Co2Ni2GeSi3 in Pm
functional: DFT (PBE)
DOS near EF (about ±0.2 eV): 0.336 states/eV per atom

GeSiCSn in R3m
functional: DFT (LDA)
DOS near EF (about ±0.2 eV): 0.375 states/eV per atom
mean Fermi speed: 8.412 10⁵ m/s

delta-tungsten mononitride
functional: DFT (r2SCAN)
DOS near EF (about ±0.2 eV): 0.483 states/eV per atom
mean Fermi speed: 7.413 10⁵ m/s

NbWTiS6, sheet
functional: DFT (r2SCAN)
DOS near EF (about ±0.2 eV): 0.445 states/eV per atom

Co3Pd in R-3m, -2% biaxial strain parallel to (0001)
functional: DFT (PBEsol)
DOS near EF (about ±0.2 eV): 1.078 states/eV per atom
mean Fermi speed: 3.145 10⁵ m/s
spin polarization P close to the Fermi level: -69.38 %
highest spin moment of any atom: 1.718 μ_B
strain energy per atom: 14.98 meV per atom
direction-averaged in-plane stress σip (positive for tension): -10.85 GPa

cubic CaVO3 in Pm-3m, at 12 GPa
functional: DFT (LDA)
DOS near EF (about ±0.2 eV): 0.264 states/eV per atom
spin polarization P close to the Fermi level: 7.59 %

GaAl2N2As in Imm2
functional: DFT (PBE)
DOS near EF (about ±0.2 eV): 0.142 states/eV per atom
modulus of rigidity (Hill average): 66.83 GPa
VRH-averaged elastic modulus E: 170.1 GPa

Al4C2Si in R3m
functional: DFT (PBE)
DOS near EF (about ±0.2 eV): 0.407 states/eV per atom

Li2AgBi in F-43m
functional: WC
remark: doubtful
DOS near EF (about ±0.2 eV): 0.071 states/eV per atom

VGeAl in Fdd2
functional: DFT (PBEsol)
DOS near EF (about ±0.2 eV): 0.425 states/eV per atom

Mg2SnCdSe4 in P4/mmm
functional: DFT (r2SCAN)
DOS near EF (about ±0.2 eV): 0.073 states/eV per atom

SnTe2 (tin ditelluride), two-dimensional structure
functional: DFT (r2SCAN)
remark: doubtful
DOS near EF (about ±0.2 eV): 0.311 states/eV per atom

PdPtGe2 in Pmn2_1
functional: DFT (PBEsol)
DOS near EF (about ±0.2 eV): 0.282 states/eV per atom

ZrTe2 (zirconium ditelluride), two-dimensional structure
functional: DFT (PBEsol)
DOS near EF (about ±0.2 eV): 0.340 states/eV per atom

Sc2In in P6_3/mmc, (10-10) plane strained biaxially by -3.6%, remaining dimensions unchanged
functional: WC
DOS near EF (about ±0.2 eV): 1.322 states/eV per atom
strain energy per atom: 33.23 meV per atom
direction-averaged in-plane stress σip (positive for tension): -7.221 GPa

SiC (silicon carbide) in P-6m2
functional: rev-vdW-DF2
DOS near EF (about ±0.2 eV): 0.285 states/eV per atom
mean Fermi speed: 10.85 10⁵ m/s
energy difference ΔE with respect to the R3m phase: 1380 meV per atom